When the etch step (*O)3SiF + HF(g) + iPrOH(g) → (*O)2SiF2 + *OH + CH3(CH(CH3)(OH))(g) (HF breaking the Si-O back bond, with iPrOH as the proton's relay) on amorphous SiO2 with 4.1 OH per nm² (at the Si that starts bonded to F at 1.58, O at 1.60, O at 1.61 and O at 1.63 Å, whose 1.61 Å bond breaks, 1.45 nm² cell) is calculated with r2SCAN+rVV10 (remark: this method missed its lab check on barriers; a higher saddle may lie on the way; one patch of a glass that a learned potential made; one site of one small amorphous model; the reference surface relaxed to a lower form; the surface is metastable, as it has a lower form), the barrier height ΔE‡ above the adsorbed pre-reaction complex is 0.96 eV.
We ran r2SCAN+rVV10 on the reaction SiCl2(g) → SiCl2* (addition to dangling bonds; one Si atom bonds to the bare site) at a bare Si atom on 3C-SiC(001)-2x1, H-covered except at the site (H adsorbed on a neighbouring Si atom, 1.52 nm² slab cell) (remark: this method missed its lab check on barriers; no saddle was found; the barrier from the intact adsorbed state is unknown) and found that its activation energy from the start of the reaction path is 0.00 eV.
When the etch step (*Si)(*SiH)2Si(OCH3) + H2O(g) → (*Si)(*SiH)Si(OCH3)(OH) + *SiH2 (H2O breaking the Si-Si chain bond) on H-terminated Si(110) (one H per surface Si atom) (1.25 nm² slab model) is calculated with RPBE//r2SCAN+rVV10 (remark: r2SCAN+rVV10 missed its lab check on barriers), the barrier height ΔE‡ above the adsorbed pre-reaction complex is 2.25 eV, the ΔE‡ measured from the separated reactants is 2.33 eV, the reverse barrier is 1.26 eV and the E<sub>a</sub>,overall (largest value of later-state energy minus earlier-state energy) is 2.33 eV.
We ran HSE06-D3(BJ)//r2SCAN+rVV10 on the ligand transfer F* + Al(C2H5)3 → C2H5* + AlF(C2H5)2, which hands C2H5 to a top Al atom (originally bonded to 5 F) on surface site with coordination number 5 on α-AlF<sub>3</sub>(01-12) (A = 1.92 nm² per surface cell) (remark: r2SCAN+rVV10 missed its lab check on barriers; a higher saddle may lie on the way; a lower path may exist) and found that its barrier height measured from the adsorbed state is 0.94 eV, its energy of the TS referenced to the separated reactants is -1.20 eV and its E<sub>a</sub>,rev (from an intermediate) is 0.15 eV.
When the etch step HF(g) → F (on 1 In) + H (on 1 O) (HF splitting its H-F bond, starting over In and O) on In<sub>2</sub>O<sub>3</sub>(111) (bixbyite, Ia-3, fluorinated surface, 10.1 F/nm²) (A = 1.78 nm² per surface cell) is calculated with r2SCAN+rVV10 (remark: not checked against measurements; a higher saddle may lie on the way; the surface has many forms, and lower ones may exist), the barrier height measured from the adsorbed state is 0.62 eV, the energy of the TS referenced to the separated reactants is -0.52 eV and the reverse barrier is 0.13 eV.
When the reaction Cl* + H* → HCl(g) (recombinative desorption) at two bonded surface atoms (In-Cl and Sb-H) on otherwise bare InSb(110) (lateral cell area of 1.80 nm²) is calculated with HSE06-D3(BJ)//r2SCAN+rVV10 (remark: r2SCAN+rVV10 missed its lab check on barriers), the activation energy is 1.22 eV and the barrier for the back reaction of the adsorbed products is 0.69 eV.
When the etch step (*Ge)SiH3 + H2O(g) → *GeH + SiH3(OH)(g) (H2O breaking the last Si-Ge back bond) on Ge(111), with one H on each top Ge atom (1.25 nm² cell) is calculated with r2SCAN+rVV10 (remark: this method missed its lab check on barriers), the barrier height ΔE‡ above the adsorbed pre-reaction complex is 1.20 eV, the ΔE‡ measured from the separated reactants is 1.06 eV, the transition-state energy relative to the adsorbed products is 1.64 eV and the overall energy barrier (largest increase from any state to a subsequent one, including desorption) is 1.20 eV.
We ran r2SCAN+rVV10 on the reaction O-H* + Hf(NEtMe)4 → O-Hf(NEtMe)3* + HNEtMe (first ligand exchange) on OH-functionalized amorphous Ta<sub>2</sub>O<sub>5</sub> (4.7 groups/nm²) (lateral cell size 1.27 nm²) (remark: this method missed its lab check on barriers; no saddle was found; one patch of a glass that a learned potential made) and found that its activation barrier from the start of the path is 0.00 eV and its overall energy barrier including desorption (largest rise from any state to a subsequent one) is 0.90 eV.
We ran HSE06-D3(BJ)//r2SCAN+rVV10 on the reaction NH3(g) → NH2* + H* (dissociative adsorption; NH2 goes to the Ga atom and H to the N atom) at two bonded surface atoms (bare Ga and bare N) on clean GaN(10-10) (ε<sub>∥</sub> = −1.5%) (lateral cell area of 1.28 nm²) (remark: r2SCAN+rVV10 missed its lab check on barriers) and found that its ΔE‡ (from the adsorbed state) is 0.88 eV and its apparent barrier referenced to separated reactants is -0.81 eV.
We ran r2SCAN+rVV10 on the etch step (*Ge)(*GeH)(*Si)SiH → the surface without it + SiH2(g) (SiH2 leaving, with its neighbour's H) on Si0.5Ge0.5(100)-(2×1), with one H on each dimer atom (at the Si that starts bonded to H at 1.49, Si at 2.36, Ge at 2.40 and Ge at 2.45 Å, whose 2.40 Å bond breaks, whose 2.36 Å bond breaks, whose 2.45 Å bond breaks, 1.22 nm² cell) (remark: this method missed its lab check on barriers; for the first to leave a perfect terrace; one random arrangement of the alloy; the products lie above the transition state; the saddle covers only part of the step) and found that its activation energy is 1.31 eV.
When the ligand transfer O* + Hhfac → O-H* + hfac*, which hands hfac to a top Ti atom (originally bonded to 5 O) on clean rutile TiO<sub>2</sub>(110) surface (A = 1.15 nm² per surface cell) is calculated with ωB97M-V//r2SCAN+rVV10 (remark: not checked against measurements; sensitive to the slab's thickness), the barrier height measured from the adsorbed state is 0.27 eV, the energy of the TS referenced to the separated reactants is -1.12 eV, the reverse barrier is 0.29 eV and the overall barrier height, max(E<sub>j</sub> − E<sub>i</sub>) for state j after state i is 0.27 eV.
We ran r2SCAN+rVV10 on the etch step *OH + *OH → *O + H2O(g) (H2O forming from OH and a neighbouring OH; once the site has reacted with 2 HBr) on uncovered monoclinic ZrO<sub>2</sub> (001) (A = 1.07 nm² per surface cell) (remark: not checked against measurements; a higher saddle may lie on the way; the initial surface may have a lower form; the saddle covers only a later part of the step; the surface is metastable, as it has a lower form) and found that its activation energy from the initial state is 0.24 eV and its overall barrier including desorption (largest rise from any state to a later one) is 1.53 eV.